First-principles data

When CsRb3Zn2F9 (space group P-3m1, no. 164) is calculated with DFT-r2SCAN, the volume is 18.1 A^3/atom.
We ran DFT-r2SCAN on aramayoite (Ag3BiSb2S6) and found that its volume is 23.3 A^3/atom.
When CuHgPaTe3 (space group P21/m, no. 11) is calculated with r²SCAN+rVV10, the volume is 32.2 A^3/atom.
We ran DFT-r2SCAN on LuPuO4 (space group P4/mmm, no. 123) and found that its volume is 12.2 A^3/atom.
When TiFe4Sn (space group F-43m, no. 216) is calculated with DFT-r2SCAN, the volume is 13.8 A^3/atom.
We ran DFT-r2SCAN on Ta2Pd9Ag (space group P4/mmm, no. 123) and found that its volume is 15.3 A^3/atom.
We ran DFT-r2SCAN on SrHfPd2 (space group P4/mmm) and found that its volume is 21.7 A^3/atom.
We ran DFT-r2SCAN on TlNiPuS3 (space group Cmcm) and found that its volume is 23.7 A^3/atom.